Computed values

r2SCAN+rVV10 gives CsNaPtTe3 (P21/m) a mass density of 5.43 g/cm3, an energy relative to competing phases of 99 meV/atom and a cohesive energy E_c of 3.33 eV atom⁻¹. r2SCAN predicts that Cu5LaP3 (No. 63) has a mass density of 6.79 g/cm3, an energy relative to competing phases of 2 meV/atom, a cohesive energy E_c of 4.24 eV atom⁻¹ and a density of states at the Fermi energy of 0.25 per eV per atom. r2SCAN gives TiAlYCaO6 (No. 7) a mass density of 4.68 g/cm3, an energy relative to competing phases of 9 meV/atom and a cohesive energy E_c of 6.69 eV atom⁻¹. r2SCAN gives AlCuLi (No. 164) a mass density of 3.99 g/cm3, a cohesive energy E_c of 3.16 eV atom⁻¹ and a density of states at the Fermi energy of 0.215 per eV per atom. r2SCAN+rVV10 predicts that Au2Sr8Se7 (No. 166) has a mass density of 5.34 g/cm3, an energy relative to competing phases of 68 meV/atom and a cohesive energy E_c of 4.49 eV atom⁻¹. r2SCAN gives TaTl3Se4 (No. 217) a mass density of 7.28 g/cm3, an energy relative to competing phases of -63 meV/atom and a cohesive energy E_c of 3.75 eV atom⁻¹. r2SCAN gives TaAuO3 (No. 12) a mass density of 9.51 g/cm3, an energy relative to competing phases of 83 meV/atom and a cohesive energy E_c of 6.08 eV atom⁻¹. r2SCAN+rVV10 gives IrZrSb (No. 216) a mass density of 10.70 g/cm3, an energy relative to competing phases of -329 meV/atom and a cohesive energy E_c of 6.51 eV atom⁻¹. r2SCAN gives Zr6Pb3N4 (No. 194) a mass density of 8.98 g/cm3, an energy relative to competing phases of 73 meV/atom, a cohesive energy E_c of 5.99 eV atom⁻¹ and a density of states at the Fermi energy of 0.54 per eV per atom. r2SCAN gives AlMgGd3Si3O10N2 (No. 88) a mass density of 5.95 g/cm3, an energy relative to competing phases of 54 meV/atom and a cohesive energy E_c of 6.50 eV atom⁻¹. r2SCAN+rVV10 gives Sn3CaNaGeAs4 (No. 6) a mass density of 5.35 g/cm3, an energy relative to competing phases of 23 meV/atom, a cohesive energy E_c of 3.46 eV atom⁻¹ and a density of states at the Fermi energy of 0.13 per eV per atom. r2SCAN predicts that Hf5ScN5 (No. 12) has a mass density of 12.12 g/cm3, an energy relative to competing phases of 32 meV/atom, a cohesive energy E_c of 7.25 eV atom⁻¹ and a density of states at the Fermi energy of 0.34 per eV per atom.